DFT results

At the r2SCAN molecular dynamics level, the recoil ejection of S from the surface of initially adsorbate-free Mo(110) slab with S added at an areal density of 10.7 nm⁻² (0.84 nm² slab at 0 K, outermost S launched along the outward normal, 3 bonds to substrate Mo) (remark: not checked against measurements) shows an estimated residual outward kinetic energy of S after escape, for a recoil energy of 5.605 eV of 0.19 eV and an estimated residual outward kinetic energy of S after escape, for a recoil energy of 7.602 eV of 2.24 eV.